DFT results

Compound & Space group & Method & E_surf [J/m^2] \\
\hline
Ta2FeOsAl2(110) & Cmcm & r2SCAN meta-GGA & 2.43 \\
Hg3Cd7F20(001) & C2/m & r²SCAN+rVV10 & 0.58 \\